Computed values

Compound & Symmetry & System & Theory & Result \\
\hline
CuAsO$_{4}$ & I4$_{1}$md & (110) slab, t$_{film}$ = 9.0 Å & DFT-LDA & IP 7.89 eV \\
TaMoS4 & R3m & - & rev-vdW-DF2 & electronic density of states near the Fermi level (within about 0.4 eV) 0.346 states/eV per atom \\